Calculated properties

ordered Hf$_{0.5}$Ti$_{0.5}$B$_2$ (P6/mmm); r2SCAN meta-GGA; resistivity ρ at 300 K: 6.5 μΩ-cm
LiCuAl4 (P4/mmm); r2SCAN meta-GGA; resistivity ρ at 300 K: 10.0 μΩ-cm
ordered Hf$_{0.5}$Ti$_{0.5}$BeSi (P$\bar{3}$m1); r2SCAN meta-GGA; resistivity ρ at 300 K: 16.0 μΩ-cm
Zn$_3$Mo (Pm$\bar{3}$m); r2SCAN meta-GGA; resistivity ρ at 300 K: 9.1 μΩ-cm